Computed values

Li2PtIn [F-43m, no. 216], (111) face, top layer a half-occupied layer of Li, then Li and Pt | DFT-r2SCAN | electron work function: 2.82 eV
monoclinic zirconia, interstitial vanadium diffusion, charge state +2, unpaired electrons: 3 | DFT-r2SCAN | E_mig along [1 0 1]: 2.31 eV | upper bound to the energy barrier for migration in three dimensions: 2.68 eV
Y0.246Ho0.754N [Fm-3m, no. 225], random alloy | DFT-r2SCAN | formation energy: -2.02 eV/atom
TaHSe2 [R3m] | r2SCAN+rVV10 | monolayer electron affinity χ: 3.67 eV | layer thickness z_max − z_min from atomic coordinates: 3.49 Å | relaxation strain of the exfoliated layer: 0.0 % | layer-to-layer distance in the crystal: 6.70 Å | min. interlayer contact length: 3.77 Å
Cs3PuO4(OH)2·3H2O [C2/c, no. 15], (100) face, top layer a half-occupied layer of CsO, then H, from the bulk band edges | DFT-HSE06 | electron affinity χ: 2.26 eV
Mg6SeS5 [C2/m, no. 12] | DFT-r2SCAN | Mg–S nearest-neighbor distance: 2.57 Å | Mg–Se nearest-neighbor distance: 2.68 Å
SrMg2Ir [Cmcm, no. 63], (100) face, top layer SrMg2Ir, then SrMg2Ir | DFT-r2SCAN | scalar surface stress ½ Tr f (positive if tensile): 0.8 N/m
Mn5GaSe8 [F-43m, no. 216], (100) face, top layer Mn2Se2, then 2 Se | DFT-r2SCAN | electron work function: 5.60 eV